Calculated properties

DFT (PBEsol) gives vacancy-mediated tantalum diffusion on the tungsten sublattice in bcc W (path: the lowest for long-range travel) (remark: this method missed its lab check) a migration barrier at a hydrostatic volumetric strain of -1.5% of 1.757 eV, a migration barrier at a hydrostatic volumetric strain of +1.5% of 1.717 eV, a minimum hopping barrier among orientations at ε_biaxial = -2% in the (110) plane of 1.621 eV, a minimum hopping barrier among orientations at ε_biaxial = +2% in the (110) plane of 1.587 eV, a migration energy at -1% strain under uniaxial stress along [100], most favorable orientation of 1.734 eV and a migration energy at +1% strain under uniaxial stress along [100], most favorable orientation of 1.724 eV.
r2SCAN meta-GGA predicts that interstitial zirconium diffusion in cubic Sc2O3 [No. 206] (path: the lowest for long-range travel, charge +4) (remark: not checked against measurements) has a migration barrier at a hydrostatic volumetric strain of -1.5% of 2.827 eV, a migration barrier at a hydrostatic volumetric strain of +1.5% of 2.547 eV, a minimum hopping barrier among orientations at ε_biaxial = -2% in the (001) plane of 2.768 eV, a minimum hopping barrier among orientations at ε_biaxial = +2% in the (001) plane of 2.270 eV, a migration energy at -1% strain under uniaxial stress along [110], most favorable orientation of 2.695 eV and a migration energy at +1% strain under uniaxial stress along [110], most favorable orientation of 2.616 eV.
r2SCAN meta-GGA predicts that interstitial bromine diffusion in alpha-quartz GeO2 (path: the lowest for long-range travel along one line, charge +1) (remark: not checked against measurements) has a migration barrier at a hydrostatic volumetric strain of -1.5% of 1.010 eV, a migration barrier at a hydrostatic volumetric strain of +1.5% of 0.951 eV, a migration energy at -2% biaxial strain in the (001) plane of 1.058 eV, a migration energy at +2% biaxial strain in the (001) plane of 0.905 eV, a migration energy at -1% strain under uniaxial stress along [100], most favorable orientation of 0.974 eV and a migration energy at +1% strain under uniaxial stress along [100], most favorable orientation of 0.931 eV.
r2SCAN meta-GGA gives interstitial beryllium diffusion in rutile SnO2 [No. 136] (path: the lowest for long-range travel along one line, charge +2) (remark: not checked against measurements) a migration barrier at a hydrostatic volumetric strain of -1.5% of 0.782 eV, a migration barrier at a hydrostatic volumetric strain of +1.5% of 0.763 eV, a migration energy at -2% biaxial strain in the (001) plane of 0.855 eV, a migration energy at +2% biaxial strain in the (001) plane of 0.673 eV, a migration energy at -1% strain under uniaxial stress along [100], most favorable orientation of 0.770 eV and a migration energy at +1% strain under uniaxial stress along [100], most favorable orientation of 0.751 eV.